First-principles data

When La/Al co-doped SrTiO3 perovskite (1 La replacing Sr and 1 Al replacing Ti per 4 f.u.) (lowest arrangement found, (001) film clamped to the lattice of SrVO3, space group P2, pseudocubic axes a ≤ b, single domain at 0 K and fixed strain) is calculated with PBEsol (remark: the same calculation in r2SCAN+rVV10 missed its lab check; for one orientation of the dopants; omits the quantum motion that keeps real SrTiO3 non-polar), the mean static permittivity is 105, the static permittivity normal to the film is 78.2, the static permittivity along a is 76.4, the static permittivity along b is 161 and the static permittivity along c is 78.2.

When the etch step (*O)2SiF2 + CF4(g) → (*O)SiF3 + *OCF3 (CF4 breaking the Si-O back bond; once the site has reacted with 1 HF) on amorphous SiO2 with 4.1 OH per nm² (at the Si that starts bonded to F at 1.57, F at 1.58, O at 1.60 and O at 1.61 Å, whose 1.61 Å bond breaks, 1.45 nm² cell) is calculated with r²SCAN+rVV10 (remark: not checked against measurements; one patch of a glass that a learned potential made; one site of one small amorphous model; the surface is metastable, as it has a lower form), the adsorption energy before reaction (negative if bound) is -0.35 eV, the reaction energy (from the separated reactants to the product) is -0.43 eV and the reaction energy (from the separated reactants to the product, at the best site found) is -0.58 eV.

When Au2Ca2Pb (P4/mbm) (r²SCAN geometry) is calculated with PBEsol + Boltzmann transport with a constant relaxation time (remark: the same calculation in r2SCAN missed its lab check on Hall coefficients for a constant mean free path; the mean Hall coefficient's sign depends on the scattering that is assumed), the ordinary weak-field Hall coefficient at 295 K (negative if electron-like) (field along a) is -0.099 ×10⁻¹⁰ m³/C, the ordinary weak-field Hall coefficient at 295 K (negative if electron-like) (field along c) is 4.92 ×10⁻¹⁰ m³/C and the ordinary weak-field Hall coefficient at 295 K (negative if electron-like) (averaged over directions) is 1.57 ×10⁻¹⁰ m³/C.

We ran HSE06 on Cl on O's site in amorphous In-Zn oxide (In:Zn = 1:1) (at an O site originally bonded to Zn at 1.96 Å, In at 2.09 Å, In at 2.14 Å, Zn at 2.22 Å, Fermi level at the conduction band minimum, against ½Cl2 and ½O2) (remark: a learned potential made the glass; not checked against measurements; one site in one model) and found that its formation energy (charge +1) is 0.91 eV.

We ran LAK on r²SCAN geometries on an O atom (bonded to 4 Zn; 2.89 Å from the defect) at interstitial H (charge -1; as H on metal; nearest metals Zn at 1.6 Å, Zn at 2.7 Å, Zn at 2.8 Å, Zn at 3.0 Å and Zn at 3.2 Å) in amorphous Ga-Zn-O with Ga:Zn = 1:5 (remark: such values missed their lab check; a learned potential made the glass; usually not the lowest form at this charge; includes a lasting rearrangement of the glass) and found that its quadrupole coupling C_Q of ¹⁷O is 2.66 MHz.

We ran r²SCAN+rVV10 on N-doped 2H-MoSe2 (P63/mmc) with 2.08% of Se sites substituted (6.7×10²⁰ cm⁻³) (layered bulk crystal, periodically repeated neutral dopants, lattice parameters fixed at the undoped r2SCAN+rVV10 values) (remark: not checked against measurements) and found that its mean linear lattice strain if the cell were freed is -0.195 %, its lattice strain along c if the cell were freed is -0.154 %, its lattice strain perpendicular to c if the cell were freed is -0.216 %, its linear lattice strain per dopant density is -2.91 Å³ and its calculated change in the band gap from the dopants' lattice strain alone is -0.004 eV.

We ran r²SCAN on r²SCAN+rVV10 geometries on the reaction Al-O + CH3OH → Al-OCH3 + H-O of one molecule with one Al-O bond in amorphous Al2O3 (at one 1.72 Å bond picked for a low product, with the attacked Al bonded to 4 O, and the leaving O to 3 Al at angles of 127° and 148° to the bond) (remark: the same calculation in r2SCAN+rVV10 missed its lab check on reaction energies; a learned potential made the glass; other bonds change too; the search is unsure in glasses with a metal; the molecule falls apart with no barrier; the attacked bond doesn't fully break) and found that its reaction energy (from the free gas and the empty glass, negative if favourable) is 0.37 eV.

When the bond-breaking step that turns adsorbed CH3NC(CH3)NCH into adsorbed CH3NC(CH3)NC plus hydrogen adatom on Al/Ni-terminated NiAl(110) is calculated with rev-vdW-DF2 (remark: this method missed its lab check), the activation barrier from the adsorbed reactant is 0.91 eV.